According to r²SCAN+rVV10, Sb23Se77 glass (remark: a learned potential made the glass) has a harmonic specific heat at 100 K of 0.213 J/(g K), a harmonic specific heat at 150 K of 0.244 J/(g K), a harmonic specific heat at 200 K of 0.259 J/(g K), a harmonic specific heat at 250 K of 0.266 J/(g K), a harmonic specific heat at 300 K of 0.270 J/(g K) and a harmonic specific heat at 400 K of 0.275 J/(g K).